DFT results

## MgSn3C4N8 (R-3m, no. 166)
PBEsol results
Debye characteristic temperature from elastic data: 347.6 K

## L12 VPt3
PBEsol results
Debye characteristic temperature from elastic data: 355.8 K

## AgCu2Sn4 (C2/m, no. 12)
HSE06 results
Debye characteristic temperature from elastic data: 196.8 K

## Rb2SrF2I2 (I4/mmm, no. 139), with the lattice vectors of Rb2CaF2I2
r2SCAN results
Debye characteristic temperature from elastic data: 208.6 K

## Hf3AlN (Cmcm, no. 63)
PBEsol results
Debye characteristic temperature from elastic data: 388.1 K

## ordered CdAl0.5In1.5S4 (R-3m, no. 166)
PBEsol results
Debye characteristic temperature from elastic data: 282.5 K

## Nb3C4 (Immm, no. 71), with the lattice vectors of Nb3B4
r2SCAN results
Debye characteristic temperature from elastic data: 559.0 K

## ordered Ga0.8Al0.2Sb (Cm, no. 8)
PET-MAD-S 1.6 (machine-learned potential) results
Debye characteristic temperature from elastic data: 247.5 K

## TiTaIrRu5 (Pmm2, no. 25)
r2SCAN results
Debye characteristic temperature from elastic data: 427.5 K

## ordered Rb1.5Na0.5AgBi (Pm, no. 6)
r2SCAN results
Debye characteristic temperature from elastic data: 111.2 K

## Sr2MgS3 (P-3m1, no. 164)
r2SCAN results
Debye characteristic temperature from elastic data: 359.0 K

## Rb2SnSb2 (Ibam, no. 72)
HSE06 results
Debye characteristic temperature from elastic data: 117.7 K

## AlW5 (C2/m, no. 12)
r2SCAN results
Debye characteristic temperature from elastic data: 370.8 K

## NbVIr10 (C2/m), on the lattice of ZrNbIr10
r2SCAN results
Debye characteristic temperature from elastic data: 420.1 K

## Pb3YTe4 (Cmmm, no. 65)
PBEsol results
Debye characteristic temperature from elastic data: 124.2 K

## SrAl2 (P6/mmm)
PBEsol results
Debye characteristic temperature from elastic data: 330.4 K